We ran TASK on Cr2Nb2WN5 (space group Imm2) and found that its calculated band gap is 0.0 eV.
We ran evGW@r2SCAN on SnHgAg2STe3 (space group Cm) (-1.6% (010) biaxial strain) (remark: doubtful) and found that its calculated band gap is 0.2 eV.
We ran WC on RbNa2Ag3P2 (space group R-3m) and found that its calculated band gap is 0.5 eV.
We ran PBEsol on Nb2WTaSi4Sb4 (space group I4mm) and found that its calculated band gap is 0.0 eV.
When Sn4SbAs2 (space group Ama2) is calculated with HSE06, the calculated band gap is 0.0 eV.
When MoZr2Te6 (space group C2/m) is calculated with rev-vdW-DF2, the calculated band gap is 0.0 eV.
When SnBr4 (space group C2/c) (external pressure of 8 GPa) is calculated with GW (G0W0@HSE06), the calculated band gap is 4.2 eV.
We ran HSE06 on Rh6FeTa (space group P4/mmm) and found that its calculated band gap is 0.0 eV.